Simulation summary

Ni$_4$Ir$_3$ (I4/mmm, tetragonal), Rh-for-Ir substitution (next to 8 Ir and 4 Ni), 1 out of 15 by r²SCAN → ΔE$_{sub}$ -0.03 eV